Computed values

triclinic iron niobium vanadium oxide (FeNbV2O7) (P-1) / r2SCAN+U / calculated band-gap energy: 0.8 eV
rhombohedral lithium magnesium nitride (Li7MgN3) (R-3m) / DD-r2SCANH / calculated band-gap energy: 3.4 eV
triclinic Mg5 S1 Se3 Te1 (P1) / HSE06 / calculated band-gap energy: 3.5 eV
trigonal B2 C2 Mg1 (P-3m1) / HSE06 / calculated band-gap energy: 3.0 eV
trigonal calcium lanthanum telluride (CaLa4Te7) (P-3m1) / r2SCAN+rVV10 / calculated band-gap energy: 1.5 eV
hexagonal sodium carbide (NaC6) (P6/mmm) / r2SCAN+rVV10 / calculated band-gap energy: 0.0 eV
rhombohedral B6 Ba2 Be1 O12 (R3m) / r2SCAN / calculated band-gap energy: 5.8 eV
tetragonal B1 Cu2 Ga1 Se4 (I-4) / HSE06 / calculated band-gap energy: 2.1 eV
Ag3CuI4 (P-43m) / HSE06 / calculated band-gap energy: 2.4 eV
MgAu2F8 (P-1) / HSE06 / calculated band-gap energy: 3.4 eV
tetragonal thallium molybdenum oxide (TlMoO4) (I4_1/a), no spin / r2SCAN / calculated band-gap energy: 0.0 eV
AgNiF3 (C2/m) / r2SCAN+U / calculated band-gap energy: 2.2 eV
monoclinic C2 La1 O6 Y1 (Cm) / HSE06 / calculated band-gap energy: 4.4 eV
YZnAl (Imma) / r2SCAN / calculated band-gap energy: 0.0 eV
monoclinic Cr1 F1 O2 V1 (Cc) / HSE06 / calculated band-gap energy: 0.5 eV
orthorhombic La1 N1 S1 Zn1 (Cmc2_1) / HSE06 / calculated band-gap energy: 2.5 eV
HfNCl (R-3m) / HSE06 / calculated band-gap energy: 3.2 eV [measured: band gap 3.5 eV (β, indirect, approximate)]
monoclinic Zn(OH)2·H2O (Pc) / HSE06 / calculated band-gap energy: 4.8 eV
rhombohedral scandium aluminum selenide (ScAlSe3) (R3m) / HSE06 / calculated band-gap energy: 2.2 eV
tetragonal As2 Ba4 Mn2 O9 Ti3 (I4mm) / r2SCAN+rVV10 / calculated band-gap energy: 0.0 eV
KAu3S2 (P-3m1) / HSE06 / calculated band-gap energy: 2.3 eV
monoclinic Bi2 F1 O5 Ta1 (Pc) / r2SCAN / calculated band-gap energy: 3.1 eV
tetragonal Gd1 Ge1 Rh2 Si1 (I4mm) / r2SCAN / calculated band-gap energy: 0.0 eV
monoclinic cesium potassium tantalum selenide (CsKTa2Se6) (Cm) / HSE06 / calculated band-gap energy: 0.3 eV
Zr2VH6 (P4/nmm) / r2SCAN / calculated band-gap energy: 0.0 eV
trigonal Hf3 S4 Te2 (P-3m1) / r2SCAN+rVV10 / calculated band-gap energy: 0.0 eV
orthorhombic ordered K1.5Na0.5S (Ibam) / DD-r2SCANH / calculated band-gap energy: 4.8 eV
tetragonal B1 C2 Na1 O6 (P-4m2) / HSE06 / calculated band-gap energy: 6.2 eV
tetragonal Nb-Ni-Ir compound Nb2NiIr5 (P4/mmm) / r2SCAN / calculated band-gap energy: 0.0 eV
hexagonal Ac5 Sb1 Se4 (P6_3/mmc) / r2SCAN+rVV10 / calculated band-gap energy: 0.0 eV
tetragonal rubidium scandium fluoride (RbScF4) (P4/mbm) / HSE06 / calculated band-gap energy: 8.7 eV
trigonal Al1 As1 S1 Sr1 (P3m1) / HSE06 / calculated band-gap energy: 2.5 eV